Simulation summary

[ωB97X-D3(BJ)] transition state for HfCl4 + Si(OH)(NH2)3 → Hf(OSi(NH2)3)Cl3 + HCl in the gas phase, singlet path; second reactant: a molecular model of a silanol on nitride; surface modeled: silicon nitride (remark: another of the model's groups binds in the highest saddle, which may lie too low): length of the forming H–Cl bond = 1.38 Å, Mayer bond index for the forming H-Cl bond = 0.73